r²SCAN predicts that Hf₂IrMo [Fm3̄m, cubic] (remark: the magnetic order is undecided) has a site magnetic moment (max.) of 0.14 Bohr magnetons, a magnetisation μ_0M of 0.03 T, an abs(P(E_F)) of 30 % and an energy of the lowest non-ferromagnetic order relative to the ferromagnetic state of 2 meV per magnetic atom.